DFT results

GeCl4/α-quartz SiO2(0001), geminal silanol density 9.7 nm⁻² (0.70 intact molecules per nm²) was studied in RPBE-D3//r²SCAN+rVV10 (remark: the same calculation in r2SCAN+rVV10 missed its lab check), where its E_ads (negative for stable adsorption) equals -0.34 eV.